DFT results

Formula; Space group; Method; E_f [eV/atom]
Tl3Sc2PuS6; C2/m; r2SCAN; -1.6